Nb2Pd in I4/mcm, (100) surface, 9.5 Å film / r²SCAN / E_surf 2.01 J m⁻²
Cr3N4Ta4W in I4mm / PBEsol+DMFT / largest persistent d-electron local moment in the paramagnet 0.198 μ_B / max. d-shell μ_inst 1.933 μ_B / QP mass enhancement 1.153